Simulation summary

Crystal, Symmetry, Case, Functional, Remark, Result
W(110) whose terrace holds 0.9 F atoms per nm², -, "etch step *WO2 + *F → WO2F(g) (the W is an adatom, and takes F from the terrace), 1.13 nm² supercell", rev-vdW-DF2//r2SCAN+rVV10, not checked against measurements; a higher saddle may lie on the way, barrier height 0.85 eV; reverse activation barrier relative to the adsorbed products 1.01 eV
amorphous 2:1:1 indium-gallium-zinc oxide, -, "Ga atom (bonded to 5 O at 1.81 to 2.16 Å), pristine, quenched model 7", r2SCAN with semicore states, such values missed their lab check; a learned potential made the glass, ⁷¹Ga quadrupolar coupling constant C_Q 19.5 MHz
"disordered RuO2 layer on Ru(0001), with 3.8 OH per nm² (a model of ruthenium's native oxide)", -, "reaction MoOCl4 → MoOCl3* + Cl*, surface cell area 1.57 nm²", r2SCAN+rVV10, this method missed its lab check on barriers; a lower path may exist; a structure isn't fully relaxed; includes a rearrangement of the surface; its electronic state is in doubt; one patch of a glass that a learned potential made, "ETS − EIS, with the adsorbed state as initial state (IS) 0.93 eV"
neutral Si atom interacting with a neutral Zn atom in vacuum, -, lowest-energy electronic state found, scalar-relativistic r2SCAN, -, ε_HOMO(R = 0.5 Å) -6.64 eV; ε_HOMO(R = 0.6 Å) -6.62 eV; ε_HOMO(R = 0.7 Å) -6.66 eV; ε_HOMO(R = 0.8 Å) -6.07 eV; ε_HOMO(R = 0.9 Å) -5.63 eV; ε_HOMO(R = 1 Å) -5.33 eV
hcp Ti, -, "Ru–vacancy pair (Ru_Ti–Vac_Ti), in the lowest-energy configuration along its migration path", RPBE, a rival form or path lies close; the same calculation in PBEsol missed its lab check, trace of the relaxation volume tensor -12.8 Å^3
diamond cubic Si, Fd-3m, "vacancy of Si next to a vacancy of Si, net spin 1 μB at charge +1 and 0 μB at charge 0", DD-r2SCAN, may be a broken-symmetry spin state, mass-weighted atomic displacement between the relaxed +1 and 0 charge states 1.50 amu^½ Å; maximum atomic displacement between charge states +1 and 0 0.11 Å
isolated slab with 2 metal-atom layers built from bulk P21/c ZrO2 in the (-111) orientation, -, after adsorption of 4 H2O per 44 Å² on each of the two surfaces, r2SCAN+rVV10, not checked against measurements, "(d_1,2 − d_bulk)/d_bulk for cation planes numbered from the surface (mean over both sides of the slab) -0.3 %"
InN, P6_3mc, "γ-line for a rigid shift of 1/3[-12-10] on the (10-10) plane, slip between atomic layers separated by 2.05 Å", DFT (r2SCAN), -, slip vector magnitude 3.548 Å
gas-phase dissociation IrMeF3⁻ → IrMeF2 + F⁻, -, -, ωB97M-V//ωB97X-D3(BJ), not checked against measurements, dissociation energy D_0 3.22 eV
"HF-dosed fluorinated α-Al2O3(0001), 15.3 bridging F/nm² before dosing and 1.5 HF/nm² adsorbed", -, 1.37 nm² supercell, r2SCAN+rVV10, "a rebuilt layer, which a real surface needn't reach", Q_Bader (mean) of added H bound to 1 O 0.65 e; average H-O distance for added H with 1 bonded O neighbors 0.966 Å
amorphous TiO2 with 4.1 OH per nm², -, "reaction [C5H6N]* + Ru(tmm)(CO)3 → [C5H6N]Ru(tmm)(CO)2* + CO (Ru(tmm)(CO)3 = tricarbonyl(trimethylenemethane)ruthenium) at a full inhibitor layer of pyridine (bound by pyridine + H* → C5H6N*; 1.4 per nm²), 1.46 nm² cell, gas at 10 Pa", transition-state theory on optB88-vdW//r2SCAN+rVV10, "not checked against measurements; from a constrained structure, not a true saddle; one patch of a glass that a learned potential made; the reference layer relaxed to a lower form; with estimated vibrations", "log10 of the first-order rate constant for reaction of the adsorbed species, in s⁻¹, at 250 °C -9.3"
CH3-terminated amorphous SiO2 (4.1 Si-CH3 nm⁻²), -, "C atom (in a molecule with no bond to the surface; bonded to 3 H and C; one of 4 alike) of intact adsorbed Hf(NEtMe)4, adsorbed at an areal density of 0.69/nm²", r2SCAN ΔSCF on r2SCAN+rVV10 geometries, "not checked against measurements; one small patch, and a learned potential made the glass", C 1s BE shift referenced to C attached to 3 H and one C in TEMAHf vapor -0.80 eV; initial-state part of the C 1s shift (relative to C bonded to 3 H and C in gaseous Hf(NEtMe)4) -0.19 eV; final-state (screening) part of the C 1s shift (relative to C bonded to 3 H and C in gaseous Hf(NEtMe)4) -0.61 eV
interstitial hydrogen near the interface of a pseudomorphic Si0.5Ge0.5 layer on Si(001), -, "site 7.4 Å into the Si0.5Ge0.5 layer from interface 1, +1 charge state bonded to 1 Ge + 1 Si, -1 charge state bonded to 1 Si", TASK, one site in one model; shallow levels aren't counted, equilibrium trap charge state with the Fermi level at Ev of Si0.5Ge0.5 1 e; lowest-energy charge state with the Fermi level at the Si0.5Ge0.5 CBM -1 e
appearance of F⁺ from gaseous CoF(NH2) under electron impact (co-products: Co(NH2) + 2 e⁻), -, -, PBE0-D3(BJ)//ωB97X-D3(BJ), not checked against measurements, thermochemical onset at 0 K 22.79 eV
amorphous gallium-zinc oxide (1:2 Ga:Zn), -, "O atom (of a hydroxyl; neighbours Ga at 1.92 Å (which has 4 O), Zn at 1.98 Å (4 O); H at 0.969 Å; 0.97 Å from the defect) at interstitial H (charge -1; as a hydroxyl; nearest metals Ga at 2.3 Å, Zn at 2.4 Å, Ga at 2.7 Å, Ga at 2.8 Å and Zn at 2.9 Å)", HSE06 ΔSCF on r2SCAN geometries, "a learned potential made the glass; metals trap two of the electrons, and in HSE06 such forms are almost never as stable as charge +1; without the cell's charged background, about 0.2 eV higher per unit of positive charge", O 1s XPS binding energy shift vs. the mean over O atoms in the defect-free film 1.59 eV
"Co interstitial in hydrogenated amorphous silicon nitride (a-SiN:H, 20 at.% H)", -, "ensemble mean over amorphous models, lowest-energy site in each", HSE06 on r2SCAN geometries, not checked against measurements; the glass is a bond-switching model; this method may prefer other sites, E(0/1-) - E_VBM 2.99 eV
GaAs, F-43m, "ordered alloy with antimony at a site fraction x = 1/8 on the arsenic sublattice, neutral Ga8As7Sb supercell, space group F-43m, (111)[11-2] shear, all other stress components relaxed", DFT (r2SCAN), -, relative change in shear-plane spacing at 1.4% shear strain 0.0 %; relative change in shear-plane spacing at 3.5% shear strain 0.0 %; relative change in shear-plane spacing at 7% shear strain 0.1 %; relative change in shear-plane spacing at 10.5% shear strain 0.1 %; relative change in shear-plane spacing at 14% shear strain 0.2 %; relative change in shear-plane spacing at 17.5% shear strain 0.2 %
"freestanding HfO2 membrane with (101) faces and 8 cation layers, derived from the polar oIII polymorph (Pca2_1)", -, "top and bottom surfaces each losing 3 O per 36 Å² cell and gaining 2 F per O lost, polar direction c", one-shot HSE06 on r2SCAN+rVV10 orbitals and geometries, not checked against measurements; it may have no barrier to the lower form; only metastable; the k-mesh can miss a band edge, ionization energy at the positive polar face 9.42 eV; IP (P⁻ surface) 11.00 eV; electron affinity E_vac − EC on the side with positive bound polarization charge 3.92 eV; electron affinity (EA) on the face with negative polarisation charge 5.51 eV; calculated bandgap (counting any surface states) 5.50 eV
isolated slab with 6 metal-atom layers built from bulk P21/c HfO2 in the (001) orientation, -, "2×1 cell, bare, doped with 1 La for Hf and 1 interstitial H per 53 Å² cell, dopants in the second cation layer", LDA on r2SCAN+rVV10 geometries, not checked against measurements; includes a lasting rearrangement of the host; includes a move of the H to the surface, energy to dissolve hexagonal La2O3 along with H2O in the host and precipitate monoclinic HfO2 -0.014 eV per La; ΔE_vac(doped) − ΔE_vac(undoped) with ΔE_vac taken as dopant-side face minus far face -0.23 eV
CH2 adsorbed on Ru(0001) precovered with 6.9 CH3 per nm², -, 1.02 nm² cell, r2SCAN+rVV10//rev-vdW-DF2, the same calculation in rev-vdW-DF2 missed its lab check on clean surfaces, ΔE_form (ref. CH4(g) and H2(g)) 1.07 eV; shift in adsorption energy vs. the clean surface (positive if weaker) 0.70 eV
gas-phase reaction Si(iPr)F3 → SiF3 + iPr, -, -, a collision-limit estimate on r2SCAN-D4//PBE0-D3(BJ), not checked against measurements, "upper-bound log10 k(p→∞) at 200 °C, with k in s⁻¹ -19.5; upper-bound log10 k(p→∞) at 300 °C, with k in s⁻¹ -12.7; upper-bound log10 k(p→∞) at 400 °C, with k in s⁻¹ -7.9"
amorphous In-Ga oxide (In:Ga = 3:1), -, "Ga atom (with a share of the trapped electrons; neighbours O at 1.88, 1.92 and 1.96 Å; nearest metal In at 2.78 Å; 1.61 Å from the defect) at an O vacancy (charge 0; the missing O was bonded to 2 In and 1 Ga; nearest metals Ga at 1.6 Å, In at 2.0 Å, In at 2.6 Å, In at 2.9 Å and In at 3.7 Å)", LAK on r2SCAN geometries, such values missed their lab check; a learned potential made the glass, ⁷¹Ga quadrupolar coupling constant C_Q -23.2 MHz; ηQ 0.49
F-for-O substitution in amorphous In-Ga oxide with 1 In to every 5 Ga, -, "mean over 7 sites with 2 Ga around the defect's anion, Fermi level at the conduction band minimum, against ½F2 and ½O2", hybrid DFT (HSE06), a learned potential made the glass; not checked against measurements, E_f (q = +1) -0.26 eV
reaction CoCp(CO)2* + H* → Co(CO)2* + CpH* on Al/Co-terminated CoAl(110), -, -, rev-vdW-DF2, this method puts whole depositions too far uphill; the program warned about an electronic state, reaction energy at infinite separation of the adsorbed species 0.13 eV
bare amorphous InGaZnO4, -, "N atom (bonded to 2 C and Zr, and to Zn of the surface) of intact adsorbed ZrCp(NMe2)3, coverage 0.86 per nm²", r2SCAN on r2SCAN+rVV10 geometries, "one small patch, and a learned potential made the glass; at best metastable, as a reacted form is lower", "ground-state q_Bader(N) -1.26 e; net Bader charge of the core-ionized nitrogen atom, core-hole charge included -1.20 e; adsorbate Bader electron gain in the core-hole state (overstates charge transfer) 0.24"
the intermediate in the aqueous cleavage of the Si-Cl bond of Si(OSiH3)2(OH)-Cl (a cluster model of SiO2 with leftover Cl) by acid hydrolysis with H3O⁺, -, "3 further explicit waters, etchant at 1 mol/L, associative path; at this point: adduct", ωB97M-V/SMD//B3LYP-D4, -, WBI of the Si–Cl bond to the leaving group 0.56; IAO net charge q(Si) of the central atom 1.79 e; IAO charge on the leaving Cl -0.52 e
gas-phase dissociative attachment (e + RhF2(NH2) → NH2 + RhF2⁻), -, -, r2SCAN-D4//ωB97X-D3(BJ), not checked against measurements; a ground state's spin is unsure, thermochemical onset at 0 K -0.36 eV
gas-phase dissociative electron attachment e⁻ + SiMeI → SiMe⁻ + I, -, -, r2SCAN-D4//ωB97X-D3(BJ), not checked against measurements, thermochemical onset at 0 K 2.08 eV
amorphous Ga2O3 (a-Ga2O3), -, "O atom (bonded to 3 Ga; 2.64 Å from the defect) at an O vacancy holding one H (charge -1; as H on metal; the missing O was bonded to 3 Ga; nearest metals Ga at 1.7 Å, Ga at 1.8 Å, Ga at 2.5 Å, Ga at 3.0 Å and Ga at 3.7 Å)", LAK on r2SCAN geometries, "such values missed their lab check; a learned potential made the glass; metals trap two of the electrons, and in HSE06 such forms are almost never as stable as charge +1", ¹⁷O quadrupolar coupling constant C_Q 6.57 MHz
random fcc Au0.917Pt0.083 alloy sheared on (111) by half of 1/6[11-2], -, no segregation, DFT (r2SCAN), rough, "increase in separation across the fault, along the fault normal 0.10 Å"
tetragonal SrTiO3, I4/mcm, "vacancy of Sr next to interstitial H, charge -1", DFT (r2SCAN), "such values missed their lab check, which had only other elements", "average change in titanium 2p binding energy from its perfect-crystal value for 2 atoms 3.0 Å from the defect center (initial-state approximation) -0.05 eV; initial-state Sr 3d BE shift vs. pristine bulk (one atom, 3.5 Å from defect center) 0.03 eV; initial-state Sr 3d BE shift vs. pristine bulk (one atom, 4.4 Å from defect center) 0.09 eV"
bimolecular gas-phase exchange RhCl3 + BH3 → RhHCl2 + BH2Cl, -, -, ωB97X-D3(BJ), a ground state's spin is unsure, d(Rh-Cl) for the reacting bond of reactant 1 2.16 Å; MBO of the reacting Rh–Cl bond in reactant 1 1.09; Hirshfeld charge of Rh in the first reactant 0.47 e